Calculated properties

HISS gives the W_Hf defect near the amorphous HfO$_{2}$/1L WSe$_{2}$ interface (at a depth of 1.8 Å in amorphous HfO$_{2}$ from interface 1, 5-fold coordinated by O) (remark: one site in one model; one charge is only metastable; includes a wider rearrangement of the stack; not converged with the cell's size; the same calculation in HSE06 missed its lab check) a trap level E$_{t}$(0/-1) measured from E$_{V}$ of the WSe$_{2}$ monolayer of 2.09 eV, a trap level E$_{t}$(0/-2) measured from E$_{V}$ of the WSe$_{2}$ monolayer of 1.98 eV and a trap level E$_{t}$(-1/-2) measured from E$_{V}$ of the WSe$_{2}$ monolayer of 1.87 eV.